Q: What does ωB97M-V//ωB97X-D3(BJ) give for the gas-phase dissociation RuOF4⁻ → RuF4 + O⁻ (remark: not checked against measurements; unsure, as CCSD(T) disagrees; a ground state's spin is unsure)?
A: The dissociation energy D_0 is 6.25 eV.

Q: What does ωB97M-V//ωB97X-D3(BJ) give for the gas-phase dissociation GeCl3(dmp)⁻ → GeCl3 + dmp⁻ (dmp: 3-dimethylaminopropyl) (remark: not checked against measurements)?
A: The dissociation energy D_0 is 4.65 eV.

Q: What does ωB97M-V//ωB97X-D3(BJ) give for the gas-phase dissociation SiMeEt⁺ → SiMe⁺ + C2H5 (remark: not checked against measurements)?
A: The dissociation energy D_0 is 2.19 eV.

Q: What does ωB97M-V//ωB97X-D3(BJ) give for the unimolecular dissociation pathway SiF(NCO)⁻ → NCO⁻ + SiF in vacuum (remark: not checked against measurements)?
A: The dissociation energy D_0 is 2.17 eV.

Task: estimate the ωB97M-V//ωB97X-D3(BJ) result for the gas-phase dissociation MoO2(acac)⁻ → MoO2⁻ + acac (acac: acetylacetonato) (remark: not checked against measurements; a ground state's spin is unsure).
Answer: dissociation energy D_0 4.44 eV

Q: What does ωB97M-V//ωB97X-D3(BJ) give for the gas-phase dissociation Zr(SiMe3)Cl3⁻ → Zr(SiMe3)Cl2 + Cl⁻ (remark: not checked against measurements)?
A: The dissociation energy D_0 is 3.28 eV.

Task: estimate the ωB97M-V//ωB97X-D3(BJ) result for the gas-phase dissociation Mo(CO)4(CNMe)⁻ → Mo(CO)4 + CNMe⁻ (as loosely held pieces) (CNMe: methyl isocyanide) (remark: not checked against measurements).
Answer: dissociation energy D_0 3.20 eV

Q: What does ωB97M-V//ωB97X-D3(BJ) give for the gas-phase dissociation AlH2Et⁺ → AlHEt⁺ + H (remark: not checked against measurements)?
A: The dissociation energy D_0 is 1.15 eV.

Task: estimate the ωB97M-V//ωB97X-D3(BJ) result for the gas-phase dissociation Nb(O)Me⁺ → NbMe⁺ + O (remark: not checked against measurements; unsure, as CCSD(T) disagrees).
Answer: dissociation energy D_0 6.84 eV

Task: estimate the ωB97M-V//ωB97X-D3(BJ) result for the unimolecular dissociation pathway (SiF3)2O⁻ → SiF3⁻ + SiF3O in vacuum (parent molecule: hexafluorodisiloxane) (remark: not checked against measurements; the ion is at best metastable).
Answer: dissociation energy D_0 3.83 eV

Q: What does ωB97M-V//ωB97X-D3(BJ) give for the gas-phase dissociation Si(tBu)F2⁻ → SiF2 + tBu⁻ (remark: not checked against measurements)?
A: The dissociation energy D_0 is 3.21 eV.

Q: What does ωB97M-V//ωB97X-D3(BJ) give for the TiCl(OH) + OH⁺ product channel in the gas-phase dissociation of TiCl(OH)2⁺ (remark: not checked against measurements)?
A: The dissociation energy D_0 is 9.87 eV.

Task: estimate the ωB97M-V//ωB97X-D3(BJ) result for the gas-phase dissociation As(NH2)⁻ → As + NH2⁻ (remark: not checked against measurements).
Answer: dissociation energy D_0 2.68 eV

Task: estimate the ωB97M-V//ωB97X-D3(BJ) result for the gas-phase dissociation SiCpH3⁺ → SiCpH2⁺ + H (remark: not checked against measurements).
Answer: dissociation energy D_0 1.77 eV

Task: estimate the ωB97M-V//ωB97X-D3(BJ) result for the gas-phase dissociation AlH(PH3)⁺ → AlH⁺ + PH3 (remark: not checked against measurements).
Answer: dissociation energy D_0 1.36 eV

Task: estimate the ωB97M-V//ωB97X-D3(BJ) result for the gas-phase dissociation BClI2⁻ → BClI + I⁻ (remark: not checked against measurements).
Answer: dissociation energy D_0 1.45 eV

Task: estimate the ωB97M-V//ωB97X-D3(BJ) result for the unimolecular decomposition of isolated CaH⁺ to Ca and H⁺ (remark: not checked against measurements).
Answer: dissociation energy D_0 9.59 eV

Q: What does ωB97M-V//ωB97X-D3(BJ) give for the gas-phase dissociation TeH(NEtMe)⁻ (in loosely held pieces) → Te(NEtMe)⁻ + H (remark: not checked against measurements)?
A: The dissociation energy D_0 is 1.57 eV.

Q: What does ωB97M-V//ωB97X-D3(BJ) give for cleavage of free PtBr(CO)2⁺ into Pt(CO)2 and Br with the charge retained on the Br fragment (remark: not checked against measurements)?
A: The dissociation energy D_0 is 4.96 eV.

Q: What does ωB97M-V//ωB97X-D3(BJ) give for the gas-phase dissociation [(InCl3)2]⁻ → InCl3⁻ + InCl3 (remark: not checked against measurements)?
A: The dissociation energy D_0 is 1.66 eV.

Task: estimate the ωB97M-V//ωB97X-D3(BJ) result for cleavage of free SiFI2⁺ into SiFI and I with the charge retained on the I fragment (remark: not checked against measurements).
Answer: dissociation energy D_0 4.00 eV

Q: What does ωB97M-V//ωB97X-D3(BJ) give for the gas-phase dissociation ReO(OMe)⁻ → Re(OMe)⁻ + O (remark: not checked against measurements)?
A: The dissociation energy D_0 is 7.62 eV.

Task: estimate the ωB97M-V//ωB97X-D3(BJ) result for the gas-phase dissociation InHCl2⁻ → InHCl⁻ + Cl (remark: not checked against measurements).
Answer: dissociation energy D_0 3.46 eV

Task: estimate the ωB97M-V//ωB97X-D3(BJ) result for the gas-phase dissociation In(NMe3)⁺ → In⁺ + NMe3 (remark: not checked against measurements).
Answer: dissociation energy D_0 1.37 eV

Task: estimate the ωB97M-V//ωB97X-D3(BJ) result for the SbFCl⁺ + F dissociation pathway of isolated SbF2Cl⁺ (remark: not checked against measurements).
Answer: dissociation energy D_0 1.95 eV

Q: What does ωB97M-V//ωB97X-D3(BJ) give for the gas-phase dissociation GeMeCl2⁺ → GeMeCl⁺ + Cl (remark: not checked against measurements)?
A: The dissociation energy D_0 is 3.70 eV.

Q: What does ωB97M-V//ωB97X-D3(BJ) give for the gas-phase dissociation SiH(OMe)2⁻ → Si(OMe)2 + H⁻ (remark: not checked against measurements)?
A: The dissociation energy D_0 is 2.16 eV.

Q: What does ωB97M-V//ωB97X-D3(BJ) give for Br atom loss from gas-phase YBr2⁻ to give YBr⁻ (remark: not checked against measurements)?
A: The dissociation energy D_0 is 5.26 eV.

Task: estimate the ωB97M-V//ωB97X-D3(BJ) result for SiCl3 neutral loss (Co(SiCl3)(CO)4⁻ → Co(CO)4⁻, gas phase) (remark: not checked against measurements; far from the other functionals; the double hybrid and the other functionals disagree).
Answer: dissociation energy D_0 1.74 eV

Q: What does ωB97M-V//ωB97X-D3(BJ) give for the gas-phase dissociation SnCl3(NiPr2)⁺ → SnCl2(NiPr2) + Cl⁺ (remark: not checked against measurements; the ion is at best metastable)?
A: The dissociation energy D_0 is 8.38 eV.

Q: What does ωB97M-V//ωB97X-D3(BJ) give for the gas-phase dissociation Ga(SiH3)3⁺ → Ga(SiH3)2⁺ + SiH3 (remark: not checked against measurements)?
A: The dissociation energy D_0 is 0.80 eV.

Q: What does ωB97M-V//ωB97X-D3(BJ) give for the gas-phase dissociation GeMe2Cl2⁺ → GeMe2Cl⁺ + Cl (remark: not checked against measurements)?
A: The dissociation energy D_0 is 1.08 eV.